DFT results

Compound	Space group	Theory	Volume [A^3/atom]
Cu2Co(CN)3	Cmc21	r2SCAN meta-GGA	12.9
Bi2Si2O7	P-3	DFT (PBE)	21.2